DFT results

With HSE06, we obtain for the (010) surface of Au2Sn2Sb in Cmc21 (18.8 Å film) a calculated band gap of 0.00 eV.
With HSE06, we obtain for SrCoN2 in Cmce a calculated band gap of 0.00 eV.
With optB88-vdW, we obtain for a TlPS₃(110) slab in Immm (15.4 Å thin film) a calculated band gap of 1.80 eV.
Calculations on HfPdSi₂ in Pmc2₁ with r2SCAN+rVV10+SOC yield a calculated band gap of 0.00 eV.
Calculations on a Ti₂CuH₂(100) slab in I4/mmm (9.3 Å thin film) with HSEsol yield a calculated band gap of 0.00 eV.
Calculations on RuCo₂Ni₃Al₆ in P2/m with r²SCAN yield a calculated band gap of 0.00 eV.
With HSE06, we obtain for RhAsS in P2₁3 a calculated band gap of 1.99 eV. In the lab, RhAsS (phase not stated) shows a band gap of 1.2 eV.
With r²SCAN, we obtain for the (10-10) surface of ThPtIn in P-62m (6.5 Å film) a calculated band gap of 0.00 eV.
With HSE06+D3(BJ), we obtain for a sheet of AgP2F12 in P-1 (1 layer) a calculated band gap of 0.00 eV.
With HSE06, we obtain for MoIr5RhGa in Pmmm a calculated band gap of 0.00 eV.
Calculations on KTlCl4 in I41/a with mBEEF yield a calculated band gap of 2.98 eV.
Calculations on a Ga₂PBi(110) slab in I4̄2d (6.2 Å thin film) with PBEsol yield a calculated band gap of 0.00 eV.